Computed values

Within r2SCAN, a Nb atom occupying a Ti lattice site in Ti₂RhPtGa₂ (No. 187) (dopant: Nb, 16.7%) is found to have an a-axis lattice constant of 4.398 Å, a c of 5.357 Å, an avg. dopant–NN distance (14 neighbors) of 2.845 Å and a ΔV_atom/V_atom of 0.665 %.

A Cd atom occupying a Pb lattice site (6-fold site) in rhodplumsite (Rh₃Pb₂S₂) (1/8 substitution) was studied in r2SCAN, where its a-axis lattice constant equals 5.721 Å, its c equals 13.96 Å, its avg. dopant–NN distance (6 neighbors) equals 2.881 Å and its ΔV_atom/V_atom equals -0.914 %.

Within r2SCAN, a Na atom occupying a Sr lattice site in SrAg₂S₂ (No. 164) (1/9 substitution) is found to have an a-axis lattice constant of 4.267 Å, a c of 7.019 Å, an avg. dopant–NN distance (6 neighbors) of 2.990 Å and a ΔV_atom/V_atom of -0.760 %.

A W atom occupying a Sc lattice site (12-fold site) in Sc₄PdIn₃ (No. 123) (dopant: W, 25%) was studied in r2SCAN, where its a-axis lattice constant equals 3.074 Å, its c equals 16.82 Å, its avg. dopant–NN distance (12 neighbors) equals 3.007 Å and its ΔV_atom/V_atom equals -6.634 %.

An Au atom occupying a Cu lattice site in a sheet of Cu₂SnCl₆ (1/8 substitution) was studied in r2SCAN, where its a-axis lattice constant equals 6.441 Å, its height difference Δz between the highest and lowest atoms equals 2.973 Å, its avg. dopant–NN distance (3 neighbors) equals 2.444 Å and its change in the in-plane area per atom equals 0.915 %.

PtAgBi₂ (No. 164) was studied in r2SCAN, where its a-axis lattice constant equals 4.453 Å, its c equals 5.715 Å, its theoretical density equals 12.20 g cm⁻³, its average nearest-neighbor distance ⟨dNN⟩ equals 2.852 Å and its shortest nearest-neighbor distance equals 2.850 Å.

Ca₂Zn₄InGa₃ (No. 21) was studied in r2SCAN, where its a-axis lattice constant equals 5.957 Å, its lattice parameter b equals 5.967 Å and its c equals 11.06 Å.

A Te atom occupying a Se lattice site in Cu₂CdSnS₂Se₂ (No. 42) (1/8 substitution) was studied in r2SCAN, where its a-axis lattice constant equals 8.111 Å, its lattice parameter b equals 8.115 Å, its c equals 11.25 Å, its avg. dopant–NN distance (4 neighbors) equals 2.659 Å and its ΔV_atom/V_atom equals 1.418 %.

Within r2SCAN, a Zn atom occupying a Ga lattice site in InGaWO₆ (No. 113) (1/4 substitution) is found to have an a-axis lattice constant of 4.711 Å, a c of 9.268 Å, an avg. dopant–NN distance (6 neighbors) of 2.080 Å and a ΔV_atom/V_atom of 1.067 %.

TiAl₂ (No. 10) was studied in r2SCAN, where its a-axis lattice constant equals 3.909 Å, its lattice parameter b equals 3.992 Å, its c equals 6.344 Å, its theoretical density equals 3.590 g cm⁻³, its average nearest-neighbor distance ⟨dNN⟩ equals 2.720 Å and its average distance from Ti to its 12 nearest neighbors equals 2.821 Å. Experiment gives TiAl2 (I41/amd) a density of 3.512 g/cm³ (X-ray density).

Er substituting for Sn in Si2GeSn (P-4m2) (1 in 8) was studied in PBEsol, where its a-axis lattice constant equals 4.047 Å, its c equals 5.943 Å, its avg. dopant–NN distance (4 neighbors) equals 2.726 Å and its ΔV_atom/V_atom equals 1.296 %.

Cr substituting for Si in CuSiO3 (Pmma) (1 in 8) was studied in r2SCAN+rVV10 (remark: not the ground state), where its a-axis lattice constant equals 8.457 Å, its lattice parameter b equals 2.853 Å, its c equals 4.652 Å, its avg. dopant–NN distance (4 neighbors) equals 1.780 Å and its ΔV_atom/V_atom equals 0.193 %.

Within r2SCAN, a sheet of In2Sb4Se4Te5 is found to have an a-axis lattice constant of 4.142 Å, a lattice parameter b of 11.19 Å and a height difference Δz between the highest and lowest atoms of 7.215 Å.

Within r2SCAN, Ca₂Rh₃CuSb₄ (No. 21) is found to have an a-axis lattice constant of 6.387 Å, a lattice parameter b of 6.392 Å and a c of 10.49 Å.

Within r2SCAN, Nb₄InC₂Se (No. 187) is found to have an a-axis lattice constant of 3.276 Å and a c of 13.17 Å.

Within r2SCAN, Mn substituting for Ru (site 2 of 2) in NbRu3 (I4/mmm) (1 in 24) is found to have an a-axis lattice constant of 3.855 Å, a c of 7.845 Å, an avg. dopant–NN distance (12 neighbors) of 2.763 Å and a ΔV_atom/V_atom of 0.134 %.

Within r2SCAN, Ac₂SH₄ (No. 166) is found to have an a-axis lattice constant of 4.199 Å and a c of 22.91 Å.

Within r2SCAN, an Ir atom occupying an Al lattice site in chalcopyrite silver aluminum sulfide (1/8 substitution) is found to have an a-axis lattice constant of 5.690 Å, a c of 10.50 Å, an avg. dopant–NN distance (4 neighbors) of 2.300 Å and a ΔV_atom/V_atom of 0.084 %.

CuBiHfS₄ (No. 74) was studied in r2SCAN, where its a-axis lattice constant equals 7.491 Å, its lattice parameter b equals 7.589 Å and its c equals 10.90 Å.

Within r2SCAN, Mg₁₄InSn (No. 123) is found to have an a-axis lattice constant of 6.346 Å and a c of 8.955 Å.

Within r2SCAN, a Pt atom occupying an Ir lattice site in IrAg₂Zn₅ (No. 12) (1/4 substitution) is found to have an a-axis lattice constant of 5.611 Å, a lattice parameter b of 5.620 Å, a c of 7.920 Å, an avg. dopant–NN distance (12 neighbors) of 2.723 Å and a ΔV_atom/V_atom of 0.330 %.

TiTaCo2Al4 (P4mm) was studied in r2SCAN, where its a-axis lattice constant equals 3.832 Å, its c equals 7.831 Å, its theoretical density equals 6.564 g cm⁻³, its average nearest-neighbor distance ⟨dNN⟩ equals 2.560 Å and its average distance from Co to its 12 nearest neighbors equals 2.588 Å.

A Se atom occupying a Te lattice site in Nb₅Te₄ (No. 87) (1/12 substitution) was studied in r2SCAN, where its a-axis lattice constant equals 10.33 Å, its c equals 3.698 Å, its avg. dopant–NN distance (6 neighbors) equals 2.725 Å and its ΔV_atom/V_atom equals -1.252 %.

ScAgZn2 (F-43m) was studied in r2SCAN, where its a-axis lattice constant equals 6.424 Å, its theoretical density equals 7.105 g cm⁻³, its average nearest-neighbor distance ⟨dNN⟩ equals 2.782 Å and its shortest nearest-neighbor distance equals 2.782 Å.